Ba<sub>2</sub>RuAlO<sub>6</sub> (space group R-3m), neutral Al vacancy (site 2 of 2), 40-atom simulation cell, with respect to the elemental phases
functional: MS0
remark: not the ground state; doubtful: it includes the strain energy of another functional's geometry
defect formation energy: 8.51 eV

Na<sub>2</sub>MnSnO<sub>4</sub> (space group P2/m), neutral O vacancy (next to 1 Mn, 3 Na and 2 Sn), 32-atom simulation cell, with respect to the elemental phases
functional: r2SCAN
defect formation energy: 5.11 eV

Pb3Sn3S4Se2 (space group P3m1), neutral Pb-on-Se antisite (next to 6 Sn), 36-atom cell, from the pure elements
functional: PET-OMat-S (machine-learned potential)
defect formation energy: 2.29 eV

Ca2Pd3Bi (space group R-3m), neutral H interstitial, 24-atom cell, from the pure elements
functional: HSE06
remark: doubtful: it includes the strain energy of another functional's geometry
defect formation energy: -0.13 eV

Pt<sub>6</sub>AuSn (space group P4/mmm), neutral B interstitial, 32-atom simulation cell, with respect to the elemental phases
functional: MS1
remark: doubtful: it includes the strain energy of another functional's geometry
defect formation energy: -0.78 eV

Y<sub>5</sub>Sc<sub>3</sub> (space group P4mm), neutral Sc on the Y site (site 2 of 4), 32-atom cell, Y-rich growth conditions
functional: r2SCAN
defect formation energy: -0.14 eV

HfRe3S4Te4 (space group R3m), neutral Hf interstitial, 24-atom cell, from the pure elements
functional: HSE06
remark: doubtful: it includes the strain energy of another functional's geometry
defect formation energy: -0.41 eV

Pd<sub>5</sub>Si (space group Cmcm), neutral Pd vacancy (next to 11 Pd and 1 Si), 36-atom cell, Si-rich growth conditions
functional: HSE06
remark: doubtful: it includes the strain energy of another functional's geometry
defect formation energy: 0.45 eV

LaAgCdP<sub>2</sub> (space group P3m1), neutral Cd vacancy, 45-atom simulation cell, with respect to the elemental phases
functional: PET-OMat-S+D3(BJ) (machine-learned potential)
defect formation energy: 1.85 eV

Li<sub>2</sub>YScSe<sub>4</sub> (space group P2/m), neutral Y on the Li site (site 2 of 2), 32-atom simulation cell, with respect to the elemental phases
functional: BLYP
remark: doubtful: it includes the strain energy of another functional's geometry
defect formation energy: -0.12 eV

Cd2SnGeAs4 (space group I-42m), neutral Cu interstitial, 32-atom cell, from the pure elements
functional: HSE06
remark: doubtful: it includes the strain energy of another functional's geometry
defect formation energy: 0.73 eV

HfV<sub>2</sub>P (space group Cmcm), neutral P vacancy, 24-atom simulation cell, with respect to the elemental phases
functional: PET-OMat-S (machine-learned potential)
defect formation energy: 5.23 eV

LaCr<sub>6</sub>S<sub>8</sub> (space group R-3), neutral B interstitial, 30-atom simulation cell, with respect to the elemental phases
functional: LDA
remark: doubtful: it includes the strain energy of another functional's geometry
defect formation energy: 1.96 eV

ordered GaTe<sub>0.5</sub>Se<sub>0.5</sub>, neutral Ga on the Te site in a sheet, 32-atom simulation cell, with respect to the elemental phases
functional: PET-OMat-S (machine-learned potential)
defect formation energy: 2.10 eV

RbAg2FeV2O8 (space group P-3), neutral Fe interstitial, 42-atom cell, from the pure elements
functional: r2SCAN+rVV10
remark: not the ground state; doubtful: it includes the strain energy of another functional's geometry
defect formation energy: 1.42 eV

Ca<sub>2</sub>RhPdSn<sub>4</sub> (space group Amm2), neutral Rh on the Sn site (next to 5 Ca, 2 Pd, 1 Rh and 4 Sn), 32-atom simulation cell, with respect to the elemental phases
functional: SevenNet-0 (machine-learned potential)
remark: doubtful: it relaxed to a cell whose proportions differ from the given one's by over 8%
defect formation energy: 0.50 eV

Cd<sub>2</sub>HgZnS<sub>4</sub> (space group P1), neutral Cd vacancy (site 2 of 2), 32-atom simulation cell, with respect to the elemental phases
functional: r2SCAN
defect formation energy: 4.31 eV

ScNi2Au (space group P4/mmm), neutral Sc vacancy, 32-atom cell, from the pure elements
functional: r2SCAN
defect formation energy: 3.48 eV

CsRbCdHgSb<sub>2</sub> (space group P3m1), neutral H interstitial, 24-atom simulation cell, with respect to the elemental phases
functional: vdW-DF-cx
remark: doubtful: it includes the strain energy of another functional's geometry
defect formation energy: 0.91 eV

Cd<sub>3</sub>ZnS<sub>3</sub>Se (space group Amm2), neutral Cd interstitial, 32-atom simulation cell, with respect to the elemental phases
functional: r2SCAN+SOC
remark: doubtful: it includes the strain energy of another functional's geometry
defect formation energy: 2.26 eV

Ti<sub>2</sub>FeCoSb<sub>2</sub> (space group P-4m2), neutral Fe vacancy, 24-atom simulation cell, with respect to the elemental phases
functional: r2SCAN
defect formation energy: 0.38 eV

Rb<sub>2</sub>KAu<sub>3</sub>Bi<sub>2</sub> (space group R-3m), neutral Bi interstitial, 32-atom simulation cell, with respect to the elemental phases
functional: LAK
remark: doubtful: it includes the strain energy of another functional's geometry
defect formation energy: 2.31 eV

Pt<sub>7</sub>PdGe<sub>3</sub>Si<sub>5</sub> (space group Pm), neutral Pt vacancy (next to 4 Ge, 4 Pt and 2 Si), 32-atom simulation cell, with respect to the elemental phases
functional: r2SCAN
defect formation energy: 1.12 eV

CaYPt2 (space group P4/mmm), neutral Pt-on-Y antisite, 32-atom cell, from the pure elements
functional: r2SCAN+SOC
remark: doubtful: it includes the strain energy of another functional's geometry
defect formation energy: 2.81 eV

Nb<sub>2</sub>Mn<sub>3</sub>Ge (space group R-3m), neutral Ge vacancy, 24-atom simulation cell, with respect to the elemental phases
functional: HSE06
remark: doubtful: it includes the strain energy of another functional's geometry
defect formation energy: 1.75 eV

MgZn<sub>7</sub>S<sub>4</sub>Se<sub>4</sub> (space group P1), neutral Zn vacancy (site 4 of 7), 32-atom simulation cell, with respect to the elemental phases
functional: r2SCAN
defect formation energy: 3.88 eV

Hf3Au2Al (space group Fd-3m), neutral Au-on-Al antisite, 24-atom cell, from the pure elements
functional: HSE06
remark: doubtful: it includes the strain energy of another functional's geometry
defect formation energy: 0.97 eV

Mg<sub>7</sub>TiH<sub>16</sub> (space group Fm-3m), neutral Ti on the Mg site (site 2 of 2), 24-atom simulation cell, with respect to the elemental phases
functional: TPSS
remark: doubtful: it includes the strain energy of another functional's geometry
defect formation energy: -1.21 eV

ordered Rb<sub>0.8</sub>K<sub>0.2</sub>I (space group Immm), neutral H interstitial, 30-atom simulation cell, with respect to the elemental phases
functional: rev-vdW-DF2
remark: doubtful: it includes the strain energy of another functional's geometry
defect formation energy: 2.12 eV

ordered Ge<sub>0.9375</sub>Si<sub>0.0625</sub> (space group P1), neutral Ge vacancy (site 8 of 15), 32-atom cell, Ge-rich growth conditions
functional: r2SCAN
remark: doubtful
defect formation energy: 2.56 eV

Hg3ZnSe4 (space group I-42m), neutral Hg vacancy (site 2 of 2), 32-atom cell, from the pure elements
functional: PBEsol
defect formation energy: 2.01 eV

EuHg (space group Pm-3m), neutral Hg vacancy, 32-atom cell, Hg-rich growth conditions
functional: r2SCAN
defect formation energy: 1.50 eV